[DFT (LDA)] Au2Al, (110)-oriented film, approx. thickness 8 Å, In instead of the outermost Al: density of electronic states g(E) within roughly 0.2 eV on either side of the Fermi level = 0.304 states/eV per atom
[hybrid DFT (HSE06)] tetragonal LaFeIrSi2 (I-4m2, tetragonal): density of electronic states g(E) within roughly 0.2 eV on either side of the Fermi level = 0.369 states/eV per atom
[DFT (r2SCAN)] tetragonal Sc3RhAu2 (P4/mmm, tetragonal) (remark: doubtful): density of electronic states g(E) within roughly 0.2 eV on either side of the Fermi level = 0.664 states/eV per atom
[optPBE-vdW] silver ferrite (AgFeO2), (001)-oriented film, thickness ≈ 10 Å, indices referred to the ordered cell, Na substituted for the outermost Ag: density of electronic states g(E) within roughly 0.2 eV on either side of the Fermi level = 0.372 states/eV per atom, spin polarisation near the Fermi level = -98.91 %, maximum atom-resolved spin moment = 2.549 μ_B
[SCAN+rVV10] tetragonal ZrMoN (100) (P4/nmm, tetragonal), 6.4 Å thick layer: density of electronic states g(E) within roughly 0.2 eV on either side of the Fermi level = 0.826 states/eV per atom
[DFT (r2SCAN)] tetragonal LaNiGe (100) (P4/nmm, tetragonal), 8.4 Å thick layer: density of electronic states g(E) within roughly 0.2 eV on either side of the Fermi level = 0.768 states/eV per atom
[hybrid DFT (HSE06)] tetragonal Zr3Fe2Cu (110) (P4/mmm, tetragonal), 6.6 Å thick layer: density of electronic states g(E) within roughly 0.2 eV on either side of the Fermi level = 0.533 states/eV per atom
[DFT (PBEsol)] orthorhombic dicobalt silicide (Co2Si) (Pnma, orthorhombic), (110)-oriented surface, 7.3 Å thick layer: density of electronic states g(E) within roughly 0.2 eV on either side of the Fermi level = 1.041 states/eV per atom, spin polarisation near the Fermi level = -39.86 %, maximum atom-resolved spin moment = 1.061 μ_B
[DFT (PBEsol)] SrAgCu, (11-20) film, about 11 Å thick, with Cd for the outermost Ag (remark: doubtful): density of electronic states g(E) within roughly 0.2 eV on either side of the Fermi level = 0.488 states/eV per atom
[DFT (PBEsol)] tetragonal RuCoNiAl (100) (I-4m2, tetragonal), 5.4 Å thick layer: density of electronic states g(E) within roughly 0.2 eV on either side of the Fermi level = 1.460 states/eV per atom, spin polarisation near the Fermi level = -37.52 %, maximum atom-resolved spin moment = 1.376 μ_B
[DFT (PBEsol)] tetragonal TaVSi (P4/nmm, tetragonal): density of electronic states g(E) within roughly 0.2 eV on either side of the Fermi level = 0.531 states/eV per atom, elastic stiffness constant C11 = 250.3 GPa, elastic stiffness constant C12 = 262.9 GPa, elastic stiffness constant C13 = 125.9 GPa, elastic stiffness constant C33 = 429.0 GPa, elastic stiffness constant C44 = 125.1 GPa
[DFT (PBEsol)] tetragonal BaCoSi (100) (P4/nmm, tetragonal), 5.8 Å thick layer: density of electronic states g(E) within roughly 0.2 eV on either side of the Fermi level = 0.635 states/eV per atom, maximum atom-resolved spin moment = 0.000 μ_B
[DFT (r2SCAN)] monoclinic Ba2Ir3O8 (110) (C2/m, monoclinic), 16.7 Å thick layer: density of electronic states g(E) within roughly 0.2 eV on either side of the Fermi level = 0.489 states/eV per atom
[r2SCAN+D3(BJ)-ATM] hexagonal Mg2IrAl3 (10-10) (P63/mmc, hexagonal), 4.5 Å thick layer: density of electronic states g(E) within roughly 0.2 eV on either side of the Fermi level = 0.544 states/eV per atom
[DFT (LDA)] Ag4Cu3Al (R3m), (11-20) surface, 5.6 Å film (remark: doubtful: the k-mesh, or the interpolation on it, may be too coarse): density of electronic states g(E) within roughly 0.2 eV on either side of the Fermi level = 0.297 states/eV per atom
[DFT (PBEsol)] orthorhombic Cu2SiSe3 (Imm2, orthorhombic): density of electronic states g(E) within roughly 0.2 eV on either side of the Fermi level = 0.106 states/eV per atom, isotropic shear modulus μ (Hill approximation) = 30.08 GPa, Hill-averaged Young's modulus = 79.66 GPa, Poisson's ratio (Voigt–Reuss–Hill average) = 0.324, longitudinal wave velocity of the polycrystalline aggregate = 4.654 km s⁻¹, transverse sound velocity vt of the polycrystalline aggregate = 2.373 km s⁻¹
[DFT (r2SCAN)] HfNb2Ge, (001)-oriented film, thickness ≈ 8 Å, indices referred to the ordered cell, Zr substituted for the outermost Nb: density of electronic states g(E) within roughly 0.2 eV on either side of the Fermi level = 0.979 states/eV per atom
[DFT (LDA)] tetragonal MoCu (110) (P4/mmm, tetragonal), 7.2 Å thick layer: density of electronic states g(E) within roughly 0.2 eV on either side of the Fermi level = 0.844 states/eV per atom
[HISS] rhombohedral YSc2Pd4Zn (11-20) (R-3m, rhombohedral), 4.6 Å thick layer: density of electronic states g(E) within roughly 0.2 eV on either side of the Fermi level = 0.527 states/eV per atom
[EV93] tetragonal Zr3Ti2Zn (110) (P4/mmm, tetragonal), 4.3 Å thick layer: density of electronic states g(E) within roughly 0.2 eV on either side of the Fermi level = 1.070 states/eV per atom
[vdW-DF] trigonal BaCaPt2Ga2 (11-20) (P-3m1, trigonal), 6.6 Å thick layer (remark: doubtful): density of electronic states g(E) within roughly 0.2 eV on either side of the Fermi level = 0.575 states/eV per atom
[DFT (r2SCAN)] Sc2HfCu (P4/mmm): density of electronic states g(E) within roughly 0.2 eV on either side of the Fermi level = 1.050 states/eV per atom, Fermi-surface average of vF = 2.684 10⁵ m/s
[AM05] trigonal La2Pt3PdSn2 (11-20) (P3m1, trigonal), 9.2 Å thick layer: density of electronic states g(E) within roughly 0.2 eV on either side of the Fermi level = 0.609 states/eV per atom
[r2SCAN+SOC] hexagonal HfRhGe (10-10) (P-62m, hexagonal), 17.0 Å thick layer: density of electronic states g(E) within roughly 0.2 eV on either side of the Fermi level = 0.579 states/eV per atom